Computed values

Task: estimate the r2SCAN+rVV10 result for Fm-3m Pd(111) on P6/mmm ZrB2(0001), fit 2.
Answer: work of separation 5.51 J/m², shortest distance across 2.50 Å and contact potential 0.631 eV

Q: What does r2SCAN+rVV10 give for the hexagonal TlInS₂(0001)/tetragonal PbTiO₃(100) interface, fit 2?
A: The work of separation is 0.280 J/m², the shortest distance across is 2.89 Å and the interface dipole is -0.224 eV.

Q: What does r2SCAN+rVV10 give for P-6m2 MoC(10-11) on R-3m CaGa2As2(10-14) (remark: this method failed a lab check: work of separation)?
A: The work of separation is 1.83 J/m².

Task: estimate the r2SCAN+rVV10 result for the tetragonal TaRu(110)/hexagonal InN(101̄0) interface (remark: this method failed a lab check: work of separation).
Answer: work of separation 3.85 J/m²

Q: What does r2SCAN+rVV10 give for the trigonal HfSe₂(0001)/cubic Cs₂PbCl₆(111) interface?
A: The work of separation is 0.265 J/m², the shortest distance across is 3.76 Å and the interface dipole is -0.00152 eV.

Q: What does r2SCAN+rVV10 with HSE06 band edges give for R-3 ZnPdF6(01-12) on R-3m Sr3P2O8(01-12), fit 2?
A: The valence offset (film less substrate) is -1.90 eV and the conduction offset (film less substrate) is -5.53 eV.

Task: estimate the r2SCAN+rVV10 with HSE06 band edges result for cubic BeSe(100)/tetragonal AgYTe₂(001).
Answer: valence offset (film less substrate) -1.45 eV and conduction offset (film less substrate) 0.447 eV

Q: What does HSE06 + SOC give for the SiSn (6.25% Sn)–SiGe (21.875% Ge) heterointerface, strained to Si₀.₇₅Ge₀.₂₅ (001)?
A: The electron barrier from the first layer into the second is 0.0426 eV, the hole barrier from the first layer into the second is 0.0131 eV, the calculated first layer's gap is 0.967 eV and the calculated second layer's gap is 1.02 eV.

Task: estimate the r2SCAN+rVV10 result for the B1 MgO(100)/cubic PbF₂(111) interface.
Answer: work of separation 0.565 J/m², shortest distance across 1.94 Å and interface dipole -0.0195 eV

Task: estimate the r2SCAN+rVV10 result for the cubic NaCl(100)/hexagonal MoSe₂(0001) interface.
Answer: work of separation 0.239 J/m², shortest distance across 3.62 Å and interface dipole -0.0780 eV

Task: estimate the HSE06 + SOC result for the GaSb–AlSb heterointerface, strained to GaAs₀.₃Sb₀.₇ (110).
Answer: electron barrier from the first layer into the second -0.0342 eV, hole barrier from the first layer into the second 0.408 eV, calculated first layer's gap 0.572 eV and calculated second layer's gap 0.946 eV
As measured, the interface of GaSb with AlSb has a conduction band offset of 0.5 eV (AlSb's edge is the higher, superlattice) and a valence band offset of 0.42 eV (in size, AlSb grown on GaSb).

Q: What does r2SCAN+rVV10 give for the B2 TlCl(110)/NaCl-type NdN(100) interface, fit 2?
A: The work of separation is 0.757 J/m², the shortest distance across is 2.92 Å and the interface dipole is 0.919 eV.